Calculated properties

At the ωB97X-D3(BJ) level, the gas-phase protolysis Ir(EtCp)(cod) + HCl → Ir(cod)Cl + EtCpH (EtCpH: 1-ethylcyclopentadiene, cod: 1,5-cyclooctadiene) shows a length of the newly formed Ir–Cl bond in the first product of 2.29 Å, a Mayer bond order of the new Ir-Cl bond in the first product of 0.84, a partial atomic charge (Hirshfeld) on Ir in product 1 of 0.24 e, a distance between the newly bonded H and C atoms in the second product of 1.11 Å and a Mayer bond order between the newly bonded H and C atoms in the second product of 0.92. According to DFT-LDA, Zn and Zr co-doped wurtzite GaN (8.33% and 8.33% of cation sites, respectively) ((0001) film at -2% biaxial strain, one quasi-random Ga40Zn4Zr4N48 cell) (remark: not checked against measurements) has a static relative permittivity εr normal to c at constant strain of 10.24 and a κ33 (static, fixed strain) of 12.37. At the ωB97M-V//r²SCAN+rVV10 level, ZnEt2 adsorbed on bare Cu2O(111) (coverage 0.81 per nm², reacted: split into ZnC2H5 (on Cu and O) and C2H5O (with O from the surface, unbound), 1 Zn-C bond opened) (remark: not checked against measurements; other products may be lower) shows an adsorption energy with surface reaction, referenced to the gas-phase molecule (exothermic negative) of -2.39 eV. According to DFT (PBEsol), Ga- and Nb-codoped o-HfO₂ (Pca2₁), Ga at 12.5% and Nb at 12.5% of the cation sublattice (stress-free, one quasi-random Hf24Ga4Nb4O64 cell, uniform polarization reversal with the polar and spacer layers swapping roles) (remark: not checked against measurements) has a ferroelectric switching energy barrier of 33.5 meV per formula unit, a ΔE between final and initial polarization states, E_final − E_initial, with dopants kept on their original sites of 12.2 meV per formula unit and a half the switched polarization along c of 44.8 μC/cm2.